optB86b-vdW on r²SCAN geometries run on ZrB2 (P6/mmm, hexagonal), Co impurity, element-rich limits at μ_i = μ_i(pure element) or where a vacancy formation energy reaches zero, other compounds neglected (remark: the same calculation in r2SCAN missed its lab check; may not be converged with the cell's size; this route is in doubt) finished: Zr-rich equilibrium activation enthalpy of diffusion via V_Zr, with its most stable site as the zero of energy = 13.11 eV, Q (V_Zr mechanism, equilibrium, B-rich, from the most stable site) = 6.46 eV